First-principles data

Calculations on a Ru-for-Li substitution in lithium niobite (LiNbO2) (1 in 8) with DFT (LDA) (remark: doubtful) yield an energy of substitution of 7.69 eV.
Calculations on a neutral vacancy on the In sublattice (6-fold site) in CdInGaO4 (space group Cm) (28-atom cell, from the pure elements) with DFT-r2SCAN yield an E_f of 8.37 eV.
Calculations on the (100) surface of SrCoSi (space group P4/nmm) (7.7 Å film) with DFT-PBEsol yield a surface energy of 1.21 J/m^2.
Calculations on a neutral native Al interstitial in NiAg2Al3 (space group P-6m2) (24-atom cell, from the pure elements) with PET-OMat-S (machine-learned potential) yield an E_f of 1.01 eV.
With DFT-PBEsol, we obtain for a neutral Cs vacancy in CsCu4S3 (space group P4/mmm) (32-atom cell, from the pure elements) an E_f of 2.33 eV.
Calculations on Ag3AsO4 (space group R3c) with HSE12s yield an onset energy of strong light absorption (abs. coeff. 10/μm) of 3.720 eV, a 589 nm reflectivity of 13.97 %, an index of refraction n for 589 nm light of 2.191, an Im(ñ) at 589 nm of 0.065, an index of refraction n for 193 nm light of 2.276 and an Im(ñ) at 193 nm of 0.760.
Calculations on MgScPd4Ga2 (space group R-3m) with DFT-PBEsol (remark: without LO-TO splitting) yield a maximum zone-center phonon frequency (no LO-TO splitting) of 288 cm⁻¹.
With DFT-r2SCAN, we obtain for the (10-11) surface of Au3Sb2 (space group P-3m1) (9.5 Å film) (remark: doubtful: it includes the strain energy of another functional's geometry) a surface energy of 0.35 J/m^2.
With DFT (LDA), we obtain for the MgZr3Ti2 (110) surface (space group P4/mmm) (8.5 Å film) a workfunction of 3.24 eV.
Calculations on a Se-for-Ge substitution in alpha-PbO2-type GeO2 (1 in 8) with r2SCAN+D3(BJ)-ATM yield a theoretical largest Eg near the Fermi energy of 2.527 eV and a theoretical E_LUMO − E_HOMO of 2.527 eV. As measured, undoped GeO2 (rutile, P42/mnm) has a band gap of 4.6 eV.
With DFT-HSE06, we obtain for the Cu3Si (111) surface (space group Pm-3m) (6.2 Å film) (remark: doubtful: it includes the strain energy of another functional's geometry) a surface energy of 1.01 J/m^2.
Calculations on AgZn2GaS4 (space group I-42m) with DFT-PBEsol yield an atomic volume of 20.1 Å³ per atom.
Calculations on a Bi-for-Te substitution (site 2 of 2) in Mg2Cd2STe3 (space group C2) (1 in 12) with DFT-HSE06 yield a cell parameter a of 14.06 Å, a unit cell dimension b of 6.381 Å, a c-axis lattice parameter of 6.373 Å, an average distance from the dopant site to its 4 nearest neighbors of 2.886 Å and a relative change in volume per atom of 0.622 %.
Calculations on the SrRhZn (100) surface (space group P4/nmm) (9.0 Å film) with HSE03 (remark: doubtful) yield a density of electronic states g(E) within roughly 0.2 eV on either side of the Fermi level of 0.285 states/eV per atom.
With SG4, we obtain for the (001) surface of Ba2InO4 (space group I4/mmm) (6.6 Å film) (remark: doubtful: it includes the strain energy of another functional's geometry) a surface energy of 0.52 J/m^2.
With GAM, we obtain for a Br-for-Te substitution (site 1 of 2) in Pb5HgTe6 (space group C2/m) (1 in 24) (remark: doubtful: it includes the strain energy of another functional's geometry) an energy of substitution of -1.48 eV.
With DFT-r2SCAN, we obtain for a neutral vacancy on the In sublattice (site 8 of 8) in In8P3As4Sb (space group R3m) (48-atom cell) (remark: doubtful: the moment doesn't fit the electron count, so bands are partly filled on this k-mesh) a net μ_spin per cell of 1.962 μB and a max. atomic spin moment ms of 0.518 μB.
With r2SCAN+rVV10, we obtain for Ir substituting for Hf in Hf2S (space group P63/mmc) (1 in 16) (remark: doubtful: it includes the strain energy of another functional's geometry) an energy of substitution of 0.84 eV.
Calculations on the HfTe (11-20) surface (space group P-6m2) (9.2 Å film) with DFT-PBEsol yield a surface energy of 1.25 J/m^2.
With DFT-PBEsol, we obtain for the (100) surface of YTaGe (space group P4/nmm) (4.0 Å film) a workfunction of 3.32 eV.
Calculations on the (100) surface of MnIr2Ni6 (space group P-1) (8.6 Å film) with DFT-PBEsol (remark: not the ground state) yield a workfunction of 4.96 eV.
With DFT-HSE06, we obtain for Fe5Pt4Ni7 (space group Pmmm) a density of electronic states g(E) within roughly 0.4 eV on either side of the Fermi level of 0.246 states/eV per atom, a degree of spin polarisation around EF of -37.54 % and a max. atomic spin moment ms of 3.601 μB.
With DFT-r2SCAN, we obtain for PdTe2 (space group Pnma) a cell parameter a of 14.14 Å, a unit cell dimension b of 4.075 Å and a c-axis lattice parameter of 5.284 Å.
With DFT-HSE06, we obtain for the CdZn3S2Se2 (010) surface (space group Cm) (5.9 Å film) an average distance from each atom to its closest neighbor of 2.352 Å, a slab thickness d between the centres of the outermost atoms of 4.369 Å and a minimum interatomic distance of 2.258 Å.